Simulation summary

| Formula | Space group | System | Functional | Remark | Result |
|---|---|---|---|---|---|
| Co(CO)3(NO) adsorbed on Si(100)-(2×1), with one H on each dimer atom | - | coverage 0.85 per nm², reacted: 1 of its O on 1 Si, its N on 1 Si, inserted into a surface bond, and in the surface 1 Si-Si bond opened | rev-vdW-DF2//r2SCAN+rVV10 | not checked against measurements; other products may be lower | E_ads for reactive adsorption from the gas phase (negative if exothermic) -0.38 eV |
| gaseous SnCl4(PH3)⁺ | - | doublet, in loosely held pieces, cation of: tetrachloro(phosphine)tin | ωB97X-D3(BJ) | DFT may falsely share the charge between the ion's pieces | Sn-Cl distance (min.) 2.244 Å; Sn–P distance 3.841 Å |
| amorphous Ga-Zn-O with Ga:Zn = 1:1 | - | Ga atom (bonded to 4 O; 3.31 Å from the defect) at an O vacancy (charge +2; the missing O was bonded to 1 Ga and 3 Zn; nearest metals Zn at 2.0 Å, Zn at 2.3 Å, Zn at 2.5 Å, Ga at 3.2 Å and Ga at 3.2 Å) | LAK on r2SCAN geometries | such values missed their lab check; a learned potential made the glass; includes a lasting rearrangement of the glass | gallium-71 quadrupolar coupling C_Q -28.0 MHz |
| reaction of the silicon oxynitride model cluster Si(OSiH3)(NH2)2-NHSiH3 with H3PO4 in water to break the Si–N bond | - | 3 additional explicit water molecules, 1 M etchant, associative mechanism | r2SCAN-D4/SMD//B3LYP-D4 | this method missed its lab check; the change with temperature is unreliable; probably overstates the barrier, as another protonated group would leave first; ωB97M-V's Si-N barriers are far below those from measured etch rates | log10 of the pseudo-first-order Eyring rate constant per bond in s⁻¹ at 80 °C and 1 mol/L etchant 7.4; log10 of the pseudo-first-order Eyring rate constant per bond in s⁻¹ at 160 °C and 1 mol/L etchant 8.1 |
| CuCl adsorbate on the Al termination of θ-CuAl2(001) with an existing adlayer of 3.4 CH3CH(CH2)CH3 per nm² | - | surface cell area 1.46 nm² | RPBE//rev-vdW-DF2 | the same calculation in rev-vdW-DF2 missed its lab check on clean surfaces; the surface itself rearranges | ΔE_ads (negative for stable adsorption) -2.20 eV |
| BN | F-43m | Ge substituting for N at the (111) coherent twin boundary, ortho-twin, in the -1 charge state | HSE06 on r2SCAN geometries | not checked against measurements | dopant segregation energy at the site closest to the fault plane, taken from the side of the polar fault with the lower dopant energy, negative values meaning segregation is favored -0.147 eV |
| ZrSiO4 | I41/amd | Y on Zr's site | DD-RSH-CAM | a lower state may be missing; a charge may not be stable; this method missed its lab check on levels | luminescence band width at 300 K for capture of an electron by the defect with charge 0 0.83 eV |
| 1T-HfS2 | - | As_Hf | HSE | may be too shallow; a less sure level; this method missed its lab check | charge-state transition level (-/0) referenced to the VBM 0.35 eV; charge-state transition level (-/0) under the CBM 1.48 eV |
| 4H-SiC | - | silicon-vacancy-assisted migration of silicon-site antimony, path: the lowest for long-range travel, charge -2 | GGA-PBEsol | a rival form or path lies close; the supercell may bias an open shell's anisotropy; not checked against measurements | strain derivative of the migration barrier for biaxial strain in the (001) plane (tensile positive) 65 meV/%; smallest signed change in migration barrier per unit tensile strain over all orientations, uniaxial stress along [100] -49 meV/%; max. dE_m/dε over orientations (uniaxial stress ∥ [100], tensile ε > 0) 176 meV/% |
| a shorted capacitor of polar (Pca21) Hf0.5Zr0.5O2 (001) between W(110) electrodes | - | 8 cation planes thick, ordered alloy, bcc W strained to fit the film, abrupt single-domain model, polarization counted from cubic fluorite, with La in place of all the outermost cations and 1/2 O removed for each outermost cation at its top interface, polarized toward the top interface, at the interface that the polarization points toward | r2SCAN+rVV10 | not checked against measurements; the film reconstructed here | density of atomic contacts across the interface between film-side O and electrode-side W 3.8 per nm²; d_min(O_film–W_electrode) 1.98 Å; interatomic distance averaged over O(film)···W(electrode) contacts 2.01 Å; density of atomic contacts across the interface between film-side La and electrode-side W 37.9 per nm²; d_min(La_film–W_electrode) 3.13 Å; interatomic distance averaged over La(film)···W(electrode) contacts 3.75 Å |
| low-density amorphous structure of InGaZnO4 at 4.75 grams per cubic centimetre | - | O atom (of a hydroxyl; neighbours Ga at 1.93 Å (which has 4 O), In at 2.13 Å (5 O); H at 1.000 Å; 1.0 Å from the defect) at interstitial H (charge -1; as a hydroxyl; nearest metals Ga at 2.4 Å, In at 2.5 Å, Zn at 2.7 Å, In at 2.9 Å and In at 3.0 Å) | HSE06 on r2SCAN geometries | such values missed their lab check; a learned potential made the glass; metals trap two of the electrons, and in HSE06 such forms are almost never as stable as charge +1 | ¹⁷O NMR quadrupolar coupling parameter C_Q -4.14 MHz; electric field gradient asymmetry parameter 0.66 |
| the gas-phase dissociation GeF2(NH2)2 → GeF(NH2)2 + F | - | - | r2SCAN-D4//ωB97X-D3(BJ) | not checked against measurements | D_0 5.44 eV |
| gas-phase dissociative ionization e⁻ + MoO2Me → MoO2 + CH3⁺ + 2 e⁻ | - | - | ωB97M-V//ωB97X-D3(BJ) | not checked against measurements | 0 K thermochemical limit for the reaction 12.73 eV |
| one Na atom on free-standing monolayer 1H-MoS2 with a 21.8° tilt boundary of pentagons and heptagons, with S-S bonds | - | - | RPBE on r2SCAN+rVV10 geometries | the same calculation in r2SCAN+rVV10 missed its lab check | E_b at the lowest-energy site, relative to the free atom (positive = bound) 1.94 eV; saddle-point energy for permeation relative to the free atom 1.45 eV; ΔE_min (ref. adatom on pristine sheet) -1.07 eV; saddle-point energy for permeation through the sheet, relative to an adatom on the pristine sheet 2.32 eV |
| Mg_Ga at the 180° (10-10) domain wall in wurtzite GaN | - | IDB*-type inversion domain wall (zigzag), defect in the -1 charge state, areal defect density 1/99 Å⁻², flat-wall migration | PBEsol on r2SCAN+rVV10 geometries | not checked against measurements; uncorrected for its images' field, which can attract the wall | activation energy of the single wall step that crosses the defect, taken in the easier direction 3.247 eV; ΔE‡ of the domain-wall step through the defect, harder direction 3.431 eV; overall energy barrier for the domain wall to pass the defect, easier direction 3.416 eV; highest overall energy barrier for domain-wall motion past the defect in the harder direction 3.431 eV |
| ordered In0.125Al0.875N | Cm | Si_N, ordered compound, not a random alloy, Wyckoff site 2a, 4 × Al at d_avg = 1.94 Å | DD-RSH-CAM | a further charge may be stable; this method missed its lab check | highest stable charge state 5 e; minimum stable charge q_min -1 e |
| amorphous multicomponent oxide with In, Ga and Zn cations in a mole ratio of 5:1:6 | - | O atom (neighbours Zn at 1.91 Å (which has 4 O), In at 2.15 Å (5 O), In at 2.35 Å (6 O), In at 2.43 Å (6 O); 2.79 Å from the defect) at an O vacancy (charge +2; the missing O was bonded to 2 In and 2 Zn; nearest metals Zn at 1.9 Å, In at 2.2 Å, In at 2.3 Å, Zn at 2.6 Å and Ga at 3.2 Å) | r2SCAN with half a core hole | such values missed their lab check; a learned potential made the glass | O K-edge onset energy relative to that of the same atom in the defect-free cell -0.57 eV; O K-edge absorption centroid shift relative to the same atom without the defect -0.21 eV |
| beta-Si3N4 | P63/m | S on N's site, on the N site with 3 Si neighbours at a mean 1.74 Å, net spin 1 μB at charge -2 and 0 μB at charge -3, in a metastable form at charge -2 | HISS | it has rearranged away from the named sites; one charge is never the lowest (negative U); such values missed their lab check | emission linewidth at 0 K for hole capture by the -3 charge state 0.47 eV |
| MgAl2O4 | Fd-3m | cleavage fracture on (311) planes, spinel structure, a cut that shares one atomic plane's atoms between the two sides, with O outermost on both sides | r2SCAN+rVV10 on r2SCAN geometries | not checked against measurements; may depend on the slab's thickness | Griffith work of fracture after relaxation in a 1×1 in-plane cell (both fracture surfaces together) 4.54 J/m² |
| Mo(CO)⁻ formation through loss of neutral NO in DEA to gaseous Mo(CO)(NO) | - | - | PBE0-D3(BJ)//ωB97X-D3(BJ) | not checked against measurements; a ground state's spin is unsure | 0 K thermochemical limit for the reaction 2.15 eV |
| amorphous TiO2 film surface with an areal OH density of 4.1/nm² | - | reaction O-H* + Ru(tmm)(CO)3 → O-Ru(CO)3(tmm·H)* (Ru(tmm)(CO)3 = tricarbonyl(trimethylenemethane)ruthenium) at a full inhibitor layer of pyridine (bound by pyridine + H* → C5H6N*; 1.4 per nm²), less one molecule per cell,, 1.46 nm² supercell, gas pressure 10 Pa | transition-state theory on rev-vdW-DF2//r2SCAN+rVV10 | not checked against measurements; one patch of a glass that a learned potential made; with estimated vibrations | Arrhenius E_a of the reaction from the adsorbed state at 250 °C 0.85 eV; log10 of the first-order rate constant for reaction of the adsorbed species, in s⁻¹, at 250 °C 4.5; log10 of the back-reaction rate constant in s⁻¹ at 250 °C 2.9; log₁₀ of the forward reaction rate per surface site (s⁻¹) at 250 °C, back reaction ignored -4.6 |
| amorphous multicomponent oxide with In, Ga and Zn cations in a mole ratio of 1:4:1 | - | O atom (bonded to 2 Ga and 1 Zn; 2.61 Å from the defect) at an O vacancy (charge 0; the missing O was bonded to 1 In and 2 Ga; nearest metals Ga at 1.3 Å, Ga at 1.7 Å, In at 2.5 Å, Ga at 3.1 Å and Ga at 3.4 Å) | HSE06 on r2SCAN geometries | such values missed their lab check; a learned potential made the glass | ¹⁷O NMR quadrupolar coupling parameter C_Q 6.25 MHz |
| Lu-doped wurtzite GaN with Lu on 33.3% of cation sites | - | (0001) film, in-plane biaxial strain -3%, a single quasi-random Ga32Lu16N48 configuration | r2SCAN+rVV10 | not checked against measurements | square of the thickness-mode electromechanical coupling factor k_t 2.6 % |
| gas-phase dissociation PH2(NEtMe)⁺ → PH2⁺ + NEtMe | - | - | ωB97M-V//ωB97X-D3(BJ) | not checked against measurements | reaction energy for dissociation at 0 K 4.73 eV |
| clean germanium (001) surface with a 2×1 reconstruction | - | reaction GeCl2(g) → GeCl2* (addition to dangling bonds; the Ge atom bridges the two sites) at the two atoms of one dimer (bare Ge and bare Ge), 2.56 nm² surface cell | r2SCAN+rVV10 | - | bond length r(Ge–Ge) in the reaction product (shorter of two bonds created) 2.44 Å; product Ge-Ge bond distance (longer of the two bonds formed) 2.46 Å |
| gaseous Fe(O2CH)2 | - | name: bis(formato)iron | B2GP-PLYP-D3(BJ)//ωB97X-D3(BJ) | not checked against measurements; spin-contaminated | adiabatic electron affinity (rearranged anion) 1.04 eV; VDE of the anion after isomerisation 2.05 eV |
| an adlayer of CH3 on Al-terminated Al3Ta(110) | - | 1.4 nm² cell | optB88-vdW//rev-vdW-DF2 | not checked against measurements | mean adsorption energy per adsorbate at 0.7 per nm² (negative values mean binding) -2.14 eV; mean adsorption energy per adsorbate at 2.9 per nm² (negative values mean binding) -2.08 eV; mean adsorption energy per adsorbate at 4.3 per nm² (negative values mean binding) -2.04 eV; mean adsorption energy per adsorbate at 5.7 per nm² (negative values mean binding) -1.97 eV; mean adsorption energy per adsorbate at 7.2 per nm² (negative values mean binding) -1.91 eV; mean adsorption energy per adsorbate at 8.6 per nm² (negative values mean binding) -1.81 eV |
| amorphous Si36N22C28H54 (SiCN:H, [H] = 39 at.%) | - | reaction Si-H + H2 → Si-H + H2 of one molecule with one Si-H bond, at one 1.48 Å Si–H bond selected for a low transition-state energy, attacked Si coordinated by 1 H and 3 C, leaving H by 1 Si | rev-vdW-DF2 on r2SCAN+rVV10 geometries | the same calculation in r2SCAN+rVV10 missed its lab check on reaction energies; the glass is a bond-switching model; an exchange, so it measures only a rearrangement of the glass | reaction energy E_rxn (w.r.t. the isolated molecule and bare glass, by-product outgassed, negative if downhill) 0.00 eV |
| dissociation of adsorbed Mo(NH)Cl4 into adsorbed MoNCl4 and H on Mo/N-terminated β-Mo2N(001) | - | - | RPBE//rev-vdW-DF2 | only an estimate, as no saddle converged; further bonds break past the saddle | forward activation barrier from the adsorbed reactant 1.60 eV |
| S in place of one Si atom 0.5 Å below the Si-terminated tetragonal WSi2(112) surface | - | S relaxes off the site | RPBE on rescaled rev-vdW-DF2 geometries | the same calculation in rev-vdW-DF2 missed its lab check on pure metals; metastable, as a structure with a displaced host atom lies lower | ΔE for host + H2S(g) → host with S replacing one Si + H2(g) + Si(s) -0.30 eV; solute segregation energy (zero at the corresponding site 4.4 Å deep, negative where this site is more stable) -1.90 eV |
| gaseous GeH(NMe2)2 | - | name: bis(dimethylamido)hydridogermanium | ωB97X-D3(BJ) | - | energy of zero-point vibrations 4.686 eV |
| Ca/Zr co-doped rocksalt Al0.75Sc0.25N with 4.17% Ca and 4.17% Zr on the cation sites | - | fully relaxed Al32Sc12Zr2Ca2N48 supercell, one special quasi-random structure | GGA-PBEsol | not checked against measurements | unit-cell parameter a 4.234 Å |